- half-Heusler ZrPtSn, neutral Zr-site vacancy, Zr-rich: r2SCAN meta-GGA defect formation enthalpy ΔHf 5.48 eV
- OsSi15C16 (Cm): r2SCAN meta-GGA bulk elastic modulus 226 GPa
- B2 MnNi(110) (Pm3̄m): r2SCAN meta-GGA meta-GGA (r2SCAN) adsorption energy for *H -0.72 eV, CO adsorption energy (r2SCAN) -1.856 eV, difference in adsorption energy (H minus CO) at the r2SCAN level 1.13 eV
- half-Heusler LaPtBi (F-43m), (110) surface: r2SCAN+rVV10 surface formation energy 1.10 J m-2
- Ba₂₄Sr₁₁GaO₃₆ (Pm): r2SCAN0 computed bandgap 2.62 eV
- K₃ZnH₅ (I4/mcm): HSE06 hybrid DFT computed bandgap 4.81 eV
- Cu20O8(AsO4)7(SO4) (P1): r2SCAN+U (remark: the magnetic order is undecided) largest local moment 0.70 μ_B, saturation magnetization 0.00 T, absolute spin polarisation at the Fermi level 9 %, energy of the lowest non-ferromagnetic order relative to the ferromagnetic state -7 meV per magnetic atom
- TiMn2B4 (Immm): DFT (PBEsol) average volume per atom 8.2 Å³/atom
- NiIrSi(311) (F4̄3m), no spin: r2SCAN meta-GGA surface formation energy 2.40 J m-2
- lanthanum diantimonide (LaSb₂) (Cmce): r2SCAN+rVV10 mean formation energy of a set of vacancies 1.54 eV
- Sc₂Te(001) (Pnma): r2SCAN meta-GGA E_vac − EF 3.57 eV
- Ba11Sb10 (Immm): r2SCAN+rVV10 mass density 5.50 g/cm3, energy relative to the most stable decomposition products 0 meV atom⁻¹, atomisation energy per atom 3.76 eV atom⁻¹, D(EF) 0.03 per eV per atom